Computed values

## amorphous SiOCN (hydrogen content 11 at.%, cell composition Si40O40N18C10H14), reaction Si-N + CH3OH → Si-OCH3 + H-N of one molecule with one Si-N bond, one site selected as typical, initial bond length 1.72 Å, attacked Si linked to 2 O and 2 N, leaving-group N to 3 Si at 122° and 127° to the bond being broken
PBE0-D3(BJ) on r2SCAN+rVV10 geometries results
remark: the glass is a bond-switching model; the attacked bond doesn't fully break
calculated supercell bandgap at the Γ point in the transition state: 5.95 eV
calculated zone-centre energy gap of the cell at the product geometry: 5.76 eV

## a-GeSe2, reaction Ge-Se + H2S → Ge-SH + H-Se of one molecule with one Ge-Se bond, one site chosen for a low-lying TS, d(Ge–Se) = 2.44 Å, ∠Ge–Se–Ge = 94°, 2 Se on the attacked Ge, 2 Ge on the leaving Se
PBE0-D3(BJ) on r2SCAN+rVV10 geometries results
remark: a learned potential made the glass; the attacked bond doesn't fully break
calculated supercell bandgap at the Γ point in the transition state: 2.32 eV
calculated zone-centre energy gap of the cell at the product geometry: 2.35 eV